Calculated properties

According to rev-vdW-DF2 on r2SCAN+rVV10 geometries, the reaction C=C + NH3 → C(NH2)-CH of one molecule with one C=C bond in a-C:H with a hydrogen content of 36 at.% (simulation cell C₉₆H₅₄) (chosen C=C bond of 1.32 Å (attacked C: 3 C neighbours, other C: 3 C neighbours at 116° and 126° to the bond)) (remark: the same calculation in r2SCAN+rVV10 missed its lab check on reaction energies; the glass is a bond-switching model) has an energy change on reaction, starting from the free gas and the gas-free glass (negative when favoured) of 1.34 eV. At the HISS level, a Si dangling bond (backed by three N) with added Cl near the interface of Si3N4 on the polar faces of Al0.25Ga0.75N (5.1 Å into the amorphous Si3N4 from interface 2, the N face, (000-1), of Al0.25Ga0.75N against Si3N4) (remark: one site in one model; the site was built around H, so may be tight; a lower structure may be missing; not checked against measurements) shows a Cl binding energy at fixed charge state q = 0 (free-atom reference, positive = bound) of 3.75 eV, a binding energy relative to an isolated Cl atom (positive if bound) with the Fermi level at the valence band maximum of Al₀.₂₅Ga₀.₇₅N of 1.55 eV, an E_bind(Cl) (isolated-atom reference, exothermic positive, EF at midgap of Al₀.₂₅Ga₀.₇₅N) of 3.75 eV and a Cl binding energy Eb (free-atom reference, positive if bound, EF at the Al₀.₂₅Ga₀.₇₅N CBM) of 2.91 eV. At the DFT-r2SCAN level, TaN (space group P6̄2m) (ε-phase, shear system (112̄0)[0001], fully relaxed except for the applied shear stress) (remark: not checked against measurements) shows an engineering shear strain at peak shear stress of 17.5 %. According to G0W0@ωB97X-D3(BJ)//ωB97X-D3(BJ), gaseous ZrCp2Cl (name: chlorobis(cyclopentadienyl)zirconium) (remark: not checked against measurements) has a binding energy of occupied level 1, counted from the highest, with levels of like energy grouped of 6.1 eV, a binding energy of occupied level 2, counted from the highest, with levels of like energy grouped of 8.7 eV, a binding energy of occupied level 3, counted from the highest, with levels of like energy grouped of 9.1 eV, a binding energy of occupied level 4, counted from the highest, with levels of like energy grouped of 9.5 eV, a binding energy of occupied level 5, counted from the highest, with levels of like energy grouped of 10.6 eV and a binding energy of occupied level 6, counted from the highest, with levels of like energy grouped of 10.8 eV. At the LAK on r2SCAN geometries level, an O atom (bonded to 1 Ga and 2 Zn; to 2 Ga and 2 Zn without the defect; 2.35 Å from the defect) at an O vacancy (charge +2; the missing O was bonded to 2 Ga and 2 Zn; nearest metals Ga at 2.1 Å, Zn at 2.2 Å, Ga at 2.4 Å, Ga at 3.5 Å and Zn at 3.5 Å) in a-Ga-Zn-O (cation ratio Ga:Zn = 2:1) (remark: such values missed their lab check; a learned potential made the glass; includes a lasting rearrangement of the glass; the sign means little, as η is near 1) shows an oxygen-17 quadrupolar coupling C_Q of 3.82 MHz. At the DFT-r2SCAN level, Ru-for-Si substitution at the (211) twin boundary in C11b MoSi₂ (replacing Si at the most open boundary site, coverage of one solute atom per 0.85 nm²) (remark: not checked against measurements; may not be fully relaxed) shows a segregation energy relative to a substitutional site in bulk MoSi₂ (negative = favorable segregation) of -2.59 eV. At the r2SCAN+rVV10 level, AsH₃ on the bare aluminum (111) surface (intact molecule, surface coverage 0.91 nm^-2) (remark: some Bader basins are ill defined) shows a total Bader charge summed over the adsorbate atoms, net of nuclear charge of -0.07 e. At the PBEsol (partly with r2SCAN force constants) + T-matrix level, an arsenic atom occupying an oxygen lattice site in ZnInGaO₄ (space group R3m) (ordered model, neutral defect with 1 unpaired electron, O site with 1 Ga and 3 Zn nearest neighbors) (remark: not checked against measurements; leaves out scattering by the defect's spin or reorientation; the real, disordered material conducts heat much less well) shows a lowest resonant phonon-scattering frequency, sharp or broad, from the scattering phase shifts of 1.7 THz. According to transition-state theory on PBEsol with r2SCAN+rVV10's prefactor, an isolated Mn adatom on Ir(100) (remark: the same calculation in r2SCAN+rVV10 missed its lab check on barriers) has a surface-diffusion hop rate per path, lowest-barrier direction, 25 °C of 0.025 s⁻¹, a surface-diffusion hop rate per path, lowest-barrier direction, 100 °C of 18 s⁻¹, a surface-diffusion hop rate per path, lowest-barrier direction, 250 °C of 31000 s⁻¹ and a surface-diffusion hop rate per path, lowest-barrier direction, 400 °C of 1.9e+06 s⁻¹. According to PBEsol ΔSCF on r2SCAN geometries, a Hf atom (bonded to 6 O at 2.05 to 2.23 Å and 1 N at 2.17 Å; bonded to the added N; 2.7 Å into the monoclinic HfO2(001) from the electrode's outer plane) at interstitial N (1.4 Å outside the electrode's outer plane) in a stack of monoclinic HfO2(001) between TiN(111) electrodes (remark: atoms' shifts narrowly missed their lab check; one small model of the interface; without the defect, a final state screened by an electron from the metal, up to 1 eV under the poorly screened one; a final state screened by an electron from the metal, up to 1 eV under the poorly screened one; the frozen core made Hf's shifts 21% too large in test molecules) has a ΔEB(Hf 4f) relative to the same atom in the defect-free system of 0.23 eV, a ΔEB^initial(Hf 4f) vs. the same atom without the defect of 0.10 eV and a final-state contribution to the Hf 4f core-level shift relative to the same atom without the defect of 0.13 eV. According to DFT-HSE06, interstitial H near the interface of ZrO2/SiO2 on Si(001) (1.6 Å into the amorphous ZrO2 from interface 3, the second interface of SiO2 with ZrO2, bonded to 1 O at charge +1, bonded to 2 Zr at charge -1, Fermi level at the VBM of Si, against H2 molecules) (remark: one site in one model; its depth differs with its charge; not checked against measurements) has a formation energy for a defect charge of -1 of 1.37 eV. According to HISS, O-deficient site (V_O) with added S close to the a-HfO₂/a-In₂O₃ interface (a-HfO₂ side of interface 1, d = 5.4 Å) (remark: one site in one model; not checked against measurements) has a S binding energy at fixed charge state q = +1 (free-atom reference, positive = bound) of 3.59 eV and a S binding energy at fixed charge state q = 0 (free-atom reference, positive = bound) of 5.48 eV. According to r2SCAN+rVV10, Zn on Hf's site in free-standing monolayer 1T-HfS2 (remark: not checked against measurements) has a formation energy when neutral (from hcp Zn and hcp Hf) of 5.75 eV. At the DFT-r2SCAN level, an O atom (bonded to 1 In and 2 Ga; 3.24 Å from the defect) at interstitial H (charge -1; as a hydroxyl; nearest metals Ga at 2.4 Å, Ga at 2.5 Å, In at 2.6 Å, Ga at 3.0 Å and Ga at 3.1 Å) in a-In-Ga-O (cation ratio In:Ga = 1:5) (remark: such values missed their lab check; a learned potential made the glass; metals trap two of the electrons, and in HSE06 such forms are almost never as stable as charge +1) shows an oxygen-17 quadrupolar coupling C_Q of 5.30 MHz and an electric field gradient asymmetry parameter of 0.31. At the RPBE//r2SCAN+rVV10 level, the reaction O-H* + O-Ti(NMe2)3* → (O)2Ti(NMe2)2* + HNMe2 (later ligand exchange; following O-H* + Ti(NMe2)4 → O-Ti(NMe2)3* + HNMe2; the grafted Ti is bonded to one O of the surface) on hydroxylated anatase TiO₂(001) surface with a terminal OH density of 4.7 nm⁻² (1.28 nm² simulation cell) (remark: r2SCAN+rVV10 missed its lab check on barriers; may be largely strain; the forward barrier counts from a state in which a bond has already changed; the starting surface has a lower form) shows a reverse activation barrier, largest minimum-to-saddle rise of 0.13 eV. At the r2SCAN-D4//rev-vdW-DF2 level, solid Al(C8H7F3NO2)3 (C8H7F3NO2 has SMILES Cc1nc(C=C([O-])C(F)(F)F)oc1C) (molecular crystal, orthorhombic, Pbca, Z = 8) (remark: the same calculation in rev-vdW-DF2 missed its lab check on differences between like compounds) shows an E_sub (no ZPE or thermal corrections) of 148.3 kJ/mol, a ΔH_sub(298 K) estimated as ΔE_static − 2RT of 143.4 kJ/mol and a dispersion component (D4) of the static energy of sublimation of 93.8 kJ/mol. According to ωB97M-V//ωB97X-D3(BJ), the gas-phase insertion WOF4 + SiF2 → WO(SiF3)F3 (remark: this method missed its lab check on activation energies) has an enthalpy of the singlet transition state relative to the separated reactants at 298 K of -2.1 kJ/mol. According to HSE06-D3(BJ)//r2SCAN+rVV10, the reaction O-H* + O-Mg(OH)* → (O)2Mg* + H2O (condensation; following O-H* + MgCp2 → O-Mg(C5H5)* + CpH and then O-Mg(C5H5)* + H2O → O-Mg(OH)* + CpH; the grafted Mg is bonded to two O and one OH of the surface) on hydroxylated monoclinic-phase HfO₂(1̄11) at 2.3 terminal plus 2.3 bridging OH per nm² (computational cell spanning 1.31 nm^2) (remark: not checked against measurements) has a ΔE_rxn (to separated products) of 2.67 eV, an energy of reaction to the adsorbed products, without desorption of 1.40 eV and a desorption energy E_des of the gaseous product of 1.27 eV. According to r2SCAN+rVV10, the reaction Na-O + NH3 → Na-NH2 + H-O of one molecule with one Na-O bond in Na₂Si₂O₅ (amorphous) (lowest value found among bonds of this type) (remark: this method missed its lab check on reaction energies; a learned potential made the glass; the search is unsure in glasses with a metal; includes a lasting rearrangement of the glass) has an energy change on reaction, starting from the free gas and the gas-free glass (negative when favoured) of 0.14 eV. At the optB86b-vdW on r2SCAN geometries level, an osmium atom occupying a nitrogen lattice site in Ta₂N (space group P3̄1m) (most favorable crystallographically distinct site, rich conditions limited only by the pure elements or spontaneous vacancies, no other intermetallics or compounds included) (remark: not checked against measurements) shows a solution energy of Os under Ta-rich conditions, relative to bulk Os of 4.98 eV and a solution energy of Os under N-rich conditions, relative to bulk Os of 8.08 eV. According to DFT-r2SCAN, P substituting for Ta in amorphous TaC (mean value over the sites sampled) (remark: a learned potential made the glass) has a Bader charge on the P atom of 0.30 e, an atomic volume of P from Bader analysis of 14.9 Å³, a magnetic moment of the phosphorus atom, m(P) of 0 μ_B and a nearest-neighbour distance from P of 1.87 angstrom. At the r2SCAN+rVV10 level, the band of the O-H stretch of weakly hydrogen-bonded OH bonded to two Al (one mode per cell) at the reacting site after the step O-H* + SiPh(OMe)3 → O-SiPh(OMe)2* + MeOH on OH-terminated α-Al₂O₃(0001) with 15.3 bridging OH nm⁻² (slab model with a cell area of 1.4 nm²) (remark: the product may have lower forms) shows an average bond length for the stretching mode of 0.960 angstrom, a bond-parallel Cartesian force constant k∥ between the two bonded atoms of 48.9 eV/Å² and a hydrogen-to-carbon distance in the hydrogen bond of 2.28 angstrom. According to r2SCAN+rVV10, the band of the symmetric N-C stretch of CH3 bonded to N (3 modes per cell) at the reacting site after the step Ge-O-H* + Hf(NMe2)4 → Ge-O-Hf(NMe2)3* + HNMe2 (earlier: GeCl4 binds at O-H and loses Cl as HCl, then H2O replaces the grafted group's Cl with OH, releasing HCl (three times)) on Q³ α-cristobalite SiO₂(101) surface (4.9 SiOH nm⁻²) (slab model with a cell area of 1.6 nm²) (remark: such values missed their lab check in r2SCAN+rVV10; the product may have lower forms) has a lowest harmonic frequency in the band of 958 cm-1 and an ω_harm (highest mode of the band) of 981 cm-1. According to transition-state theory with Eckart tunneling on CCSD(T)//ωB97X-D3(BJ), the gas-phase reaction between SiCl(CH₃)₃ and SiHCl yielding the insertion product CH₃SiHClSiCl(CH₃)CH₃ (remark: the same calculation in ωB97M-V missed its lab check on rates; may be far slower at low pressure) has a log₁₀[k∞(100 °C)/(cm³ molec⁻¹ s⁻¹)] of -25.3, a log₁₀[k∞(200 °C)/(cm³ molec⁻¹ s⁻¹)] of -23.1, a log₁₀[k∞(300 °C)/(cm³ molec⁻¹ s⁻¹)] of -21.7 and a log₁₀[k∞(400 °C)/(cm³ molec⁻¹ s⁻¹)] of -20.7. According to r2SCAN on HSE06 geometries, a silver atom occupying a tin lattice site in tetragonal rutile SnO₂ (charge 0, spin 1/2, about C2h symmetry, nucleus: Ag with 6 O at 2.02 to 2.17 Å, part of the defect and with the most spin) has a net spin within the atom's Voronoi cell of 0.344 electrons. At the PBE0-D3(BJ)/SMD//B3LYP-D4 with no outer waters level, the aqueous conversion of [Hf(HPO4)(OH)(H2O)4]⁺ (pentagonal bipyramidal, singlet, ligand bound by 2 phosphoryl O, protonated at phosphoryl O) to [Hf(H2PO4)(OH)2(H2O)4]⁺ (pentagonal bipyramidal, singlet, ligand bound by 1 phosphoryl O, protonated at phosphoryl O ×2) (balanced by liquid water; ligand, in any protonation state: phosphate) (remark: not checked against measurements) shows a ΔG°(25 °C) of 13.1 kJ/mol. At the DFT-PBEsol level, polar orthorhombic (Pca21) Hf0.5Zr0.5O2 with C on 1.56% of the anion sites and compensating vacancies on 1.56% of the O sites (stress-free, one quasi-random Hf16Zr16CO62 cell, single domain, axis 1 the long one and 3 along the polarization as counted from fluorite) (remark: not checked against measurements) shows an elastic stiffness C11 of 362 GPa, an elastic stiffness C22 of 397 GPa, an elastic stiffness C33 of 395 GPa, an elastic stiffness C23 of 136 GPa, an elastic stiffness C13 of 118 GPa and an elastic stiffness C12 of 146 GPa. According to DFT-HSE06, As on O's site in monoclinic ZrO2 (space group P21/c) (on the O site with 3 Zr neighbours at a mean 2.09 Å, net spin 0 μB at charge +5 and 1 μB at charge +4, in a metastable form at charge +4) (remark: it has rearranged away from the named sites; one charge is never the lowest (negative U); the host also self-traps holes; such energies were too low in their lab check) has a vertical emission energy for radiative hole capture at charge state +4 of 1.97 eV and an E_abs for hole photoemission to the valence band from q = +5 (vertical) of 3.99 eV. According to ωB97M-V//ωB97X-D3(BJ), the gas-phase dissociative electron attachment e⁻ + BMe2(tBu) → BMe(tBu)⁻ + CH3 (remark: not checked against measurements) has a minimum energy thermochemically required for the reaction at 0 K of 4.35 eV. At the RPBE//r2SCAN+rVV10 level, the reaction 1/2 H2(g) → H(surface) on initially bare Si₀.₅Ge₀.₅(100)-p(2×2) with buckled dimers after adsorption of 8.2 H per nm² (in-plane supercell area: 1.23 nm2) (remark: r2SCAN+rVV10 missed its lab check on metals; a rebuilt layer, which a real surface needn't reach; one random arrangement of the alloy) shows an avg. reaction energy, zero to current coverage of -0.46 eV and a ΔEr averaged over the coverage interval starting at 6.5 nm⁻² and ending at this coverage of 0.08 eV. According to ωB97M-V on a saddle from the learned potential OrbMol-v2, the gas-phase ligand exchange Al(C2H5)F2 + Zn(C2H5)2 → Al(C2H5)2F + Zn(C2H5)F (remark: not checked against measurements; DFT didn't confirm this saddle) has a transition-state energy without ZPE or thermal corrections vs. the free reactants (singlet route, step 1 of 2) of -14.5 kJ/mol. According to r2SCAN+rVV10, a loss peak (mostly the symmetric stretch of H bonded to Ru and Si) in the infrared difference spectrum (after less before, reacting groups only, field normal to the surface, 20 cm-1 line width) of the step SiH2Cl* → SiH2* + Cl* (earlier: SiH2Cl2 dissociates at its bond to Cl) on clean Ru(0001) surface (slab model with a cell area of 1.0 nm²) (remark: such values missed their lab check in r2SCAN+rVV10; two H had left the Si atom beforehand, which the equation doesn't show; the product may have lower forms) has a vibrational frequency in the harmonic approximation of 1843 cm-1.